Calculated properties

compound	case	functional	remark	result
non-crystalline InGaZnO4	O atom (of those within 4 Å) whose 1s level changes most at interstitial H (charge -1)	r²SCAN ΔSCF	not checked against measurements; a learned potential made the glass; some sites aren't minima in HSE06; some sites include a lasting rearrangement of the glass; most sites probably have a lower form	O 1s binding energy shift scatter (1σ, 63 sites) 0.45 eV
In-Ga-Zn oxide (amorphous, 2:3:1 metal atomic ratio)	hydroxyl's O at interstitial H (charge +1)	LAK ΔSCF on r²SCAN geometries	a learned potential made the glass; some sites include a lasting rearrangement of the glass	O 1s binding energy shift scatter (1σ, 8 sites) 0.35 eV
In-Ga-Zn oxide (amorphous, 10:1:1 metal atomic ratio)	O atom (of those within 4 Å) whose 1s level changes most at interstitial H (charge -1)	HSE06 ΔSCF on r²SCAN geometries	not checked against measurements; a learned potential made the glass; some sites include a lasting rearrangement of the glass; most sites probably have a lower form	O 1s binding energy shift scatter (1σ, 15 sites) 0.50 eV
amorphous oxide of In and Zn in the atomic ratio 1:3	O atom (of those within 4 Å) whose 1s level changes most at interstitial H (charge -1)	LAK ΔSCF on r²SCAN geometries	not checked against measurements; a learned potential made the glass; some sites include a lasting rearrangement of the glass; most sites probably have a lower form	O 1s binding energy shift scatter (1σ, 16 sites) 0.40 eV
amorphous In-Zn oxide (In:Zn = 1:2)	hydroxyl's O at interstitial H (charge -1; with two electrons trapped on metals)	r²SCAN ΔSCF	a learned potential made the glass; most sites may ionize in a larger cell; some sites include a lasting rearrangement of the glass; most sites are probably less stable than at charge +1	O 1s binding energy shift scatter (1σ, 8 sites) 0.57 eV
In-Ga-Zn oxide (amorphous, 4:2:3 metal atomic ratio)	O atom (of those within 4 Å) whose 1s level changes most at an O vacancy (charge +2)	HSE06 ΔSCF on r²SCAN geometries	not checked against measurements; a learned potential made the glass; some sites aren't minima in HSE06; some sites include a lasting rearrangement of the glass	O 1s binding energy shift scatter (1σ, 21 sites) 0.59 eV
In-Ga-Zn oxide (amorphous, 3:1:2 metal atomic ratio)	hydroxyl's O at interstitial H (charge -1; with two electrons trapped on metals)	HSE06 ΔSCF on r²SCAN geometries	a learned potential made the glass; most sites may ionize in a larger cell; some sites aren't minima in HSE06; some sites include a lasting rearrangement of the glass; most sites are probably less stable than at charge +1	O 1s binding energy shift scatter (1σ, 20 sites) 0.52 eV
amorphous oxide of Ga and Zn in the atomic ratio 1:2	O atom (of those within 4 Å) whose 1s level changes most at an O vacancy holding one H (charge +1)	r²SCAN ΔSCF	not checked against measurements; a learned potential made the glass; some sites include a lasting rearrangement of the glass	O 1s binding energy shift scatter (1σ, 5 sites) 0.29 eV
In-Ga-Zn oxide (amorphous, 4:1:1 metal atomic ratio)	hydroxyl's O at an O vacancy holding two H (charge +2)	r²SCAN ΔSCF	a learned potential made the glass; some sites include a lasting rearrangement of the glass	O 1s binding energy shift scatter (1σ, 4 sites) 0.25 eV